DFT results

compound	case	theory	remark	transition level above valence band of GaN (+2/0) [eV]
Si on Ga's site with added H near the interface of Si3N4 on the polar faces of GaN	0.8 Å into the GaN from its (0001) gallium-face interface with Si3N4 (interface 1)	HISS	one site in one model; its depth differs with its charge; the same calculation in HSE06 missed its lab check	3.16